Computed values

## an extra Re atom in amorphous Ru50Ti50, relaxed from the largest voids, mean over sites
RPBE on r2SCAN geometries results
remark: not checked against measurements; a learned potential made the glass; other atoms move most in some hops
transition-state solution energy for the easiest hop, relative to bulk rhenium: 1.86 eV